Within r2SCAN meta-GGA, an unsupported 0.71-nm-thick nanosheet with (111) faces, made of Al3Sc (Pm-3m, No. 221) (3 atomic planes, ordered array of 3.5 N adatoms per nm² on the upper surface, at 300 K, current flow in the [1-21] direction) (remark: not checked against measurements; for the clean film: very sensitive to the Fermi level) is found to have a ballistic conductance ratio G/G_clean (same crystallographic direction) of 1.72.